DFT results

Calculations on Si2H6 adsorbed on monolayer WS2 (freestanding) (adsorbed as the whole molecule, 0.72 per square nanometre) with r2SCAN+rVV10 yield a min. nonbonded d(Si···S), Si in adsorbate, S in surface of 3.67 Å, a largest change in Si-Si bond length on adsorption of 0.013 Å and a largest change in Si-H bond length on adsorption of 0.001 Å.